DFT results

Calculations on neutral antisite Zn on the Ag sublattice in MgAgZn<sub>2</sub> [I-4m2] (32-atom simulation cell) with TM yield a mean density of states in a window of roughly ±0.4 eV centred on E<sub>F</sub> of 0.274 states/eV per atom. Calculations on a neutral missing Ga atom (5-fold site) in Hf<sub>3</sub>Cu<sub>6</sub>Ga<sub>5</sub> [C2/m] (28-atom simulation cell) with optPBE-vdW yield a mean density of states in a window of roughly ±0.4 eV centred on E<sub>F</sub> of 0.464 states/eV per atom. Calculations on nickel at the copper position (NiCu) (next to 8 Al and 3 Co) in IrCoCu2Al6 [P3m1] (25% Ni substitution) with mBEEF yield a mean density of states in a window of roughly ±0.4 eV centred on E<sub>F</sub> of 0.338 states/eV per atom. Calculations on a Sc substitutional on Al in PdAl<sub>2</sub> [Fm-3m] (1/16 substitution) with r2SCAN+D3(BJ)-ATM yield a mean density of states in a window of roughly ±0.4 eV centred on E<sub>F</sub> of 0.391 states/eV per atom. Calculations on Rh<sub>2</sub>PdSb [I4/mmm] with DFT-PBEsol yield a mean density of states in a window of roughly ±0.4 eV centred on E<sub>F</sub> of 0.944 states/eV per atom. With DFT (LDA), we obtain for Ti<sub>5</sub>Se<sub>4</sub> [I4/m] a mean density of states in a window of roughly ±0.4 eV centred on E<sub>F</sub> of 0.750 states/eV per atom. Calculations on a Mo substitutional on Zr (site 4 of 4) in ZrTiN<sub>2</sub> [P4mm] (doped with 25% molybdenum) with DFT (LDA) yield a mean density of states in a window of roughly ±0.4 eV centred on E<sub>F</sub> of 0.496 states/eV per atom. With optB88-vdW, we obtain for Zr<sub>3</sub>Ti<sub>4</sub>As<sub>4</sub> [Immm] a mean density of states in a window of roughly ±0.4 eV centred on E<sub>F</sub> of 0.708 states/eV per atom. Calculations on Ti2Fe4AlGa [Pmma] with DFT (r2SCAN) (remark: doubtful: the cells may be in different spin or electronic states, so their differences needn't come from the stated change) yield a mean density of states in a window of roughly ±0.4 eV centred on E<sub>F</sub> of 0.650 states/eV per atom, a spin polarization near E<sub>F</sub> of -15.74 % and a max. atomic spin moment m<sub>s</sub> of 2.042 Bohr magnetons. Calculations on TiNiGe [P31m] with hybrid DFT (HSE06) yield a mean density of states in a window of roughly ±0.4 eV centred on E<sub>F</sub> of 0.391 states/eV per atom. With r2SCAN+D3(BJ), we obtain for a neutral missing O atom (next to 1 Bi, 1 In and 1 Ru) in RuIn<sub>2</sub>BiO<sub>8</sub> [Cmmm] (24-atom simulation cell) a mean density of states in a window of roughly ±0.4 eV centred on E<sub>F</sub> of 0.180 states/eV per atom and a spin polarization near E<sub>F</sub> of 37.48 %. With HISS, we obtain for Ni<sub>4</sub>GeSi<sub>3</sub> [Pmn2<sub>1</sub>] a mean density of states in a window of roughly ±0.4 eV centred on E<sub>F</sub> of 0.193 states/eV per atom.